Calculated properties

Calculations on L11 NiCu (space group R-3m) with PET-OMat-S (machine-learned potential) yield a heat of formation of 0.01 eV per atom.
Calculations on Pb2HfSnO6 (space group I4/m) with MACE-MPA-0 (machine-learned potential) yield a heat of formation of -2.14 eV per atom.
Calculations on ZnGeSe2 (space group P4mm) with DFT-PBE (remark: doubtful: it includes the strain energy of another functional's geometry) yield a heat of formation of -0.10 eV per atom.
Calculations on MgCdAlGa3O8 (space group R3m) with DFT-PBE (remark: doubtful: it includes the strain energy of another functional's geometry) yield a heat of formation of -2.05 eV per atom.